{"formula": "Mo", "sg": "Im-3m, no. 229", "case": "complex of two chlorine atoms replacing two molybdenum atoms, supercell of 108 sites, pair 2.78 Å apart on sites 2.73 Å apart, no host atom adjacent to both", "xc": "PBEsol on rescaled r2SCAN geometries", "remark": "the same calculation in r2SCAN missed its lab check on indium's pairs in Cu and Ag", "binding energy (positive for attraction) [eV]": 0.778}